Simulation summary

Within DFT (r2SCAN), the (100) surface of Rb2PdH2 [I4/mmm] (10.6 Å film) is found to have a surface energy of 0.54 J/m².

Within PET-OMat-S (machine-learned potential), an indium substitutional on mercury (InHg) in HgSe2Zn [No. 122] (substitution level 1/10) is found to have a substitution energy of -0.64 eV.